Simulation summary

r²SCAN predicts that Li6Mn2ON2S [P4mm, no. 99] has a B_0 of 75 GPa.

r²SCAN+rVV10 gives BaGa2GeTe5 [Ima2, no. 46] a cell volume per atom of 33 Å³/atom.